Computed values

transition-state theory on HSE06-D3(BJ)//r2SCAN+rVV10 with a ωB97M-V cluster correction run on bare α-quartz SiO2(0001), closed by siloxane bridges, reaction BCl3 → BCl2* + Cl* (dissociative adsorption), 1.44 nm² cell (remark: r2SCAN+rVV10 missed its lab check on barriers; may be largely strain) finished: log10 of the rate constant of crossing the barrier in s⁻¹ (from the adsorbed state, 300 °C) = -18.8, log10 of the rate constant of crossing the barrier in s⁻¹ (from the adsorbed state, 400 °C) = -14.3